Simulation summary

- diffusion of the interstitial C along the coincidence interface of Si-terminated NiSi2(111) with Si-terminated 3C-SiC(111), 9:13 supercell match, relative rotation 13.9°, with the strain (2.9% and 2.9%) applied to SiC: DFT (PBEsol) (remark: the same calculation in r2SCAN missed its lab check; an idealized interface; some host atoms leave their sites in the lowest form) E_segr vs the same defect in bulk NiSi2 (<0 = bound) -1.62 eV
- diffusion of the pair of substitutional Sn and a vacancy on Si sites along the Σ11 (113)[1-10] symmetric tilt grain boundary in fluorite NiSi2: RPBE (remark: not checked against measurements) E_segr vs the same defect in bulk NiSi2 (<0 = bound) -1.53 eV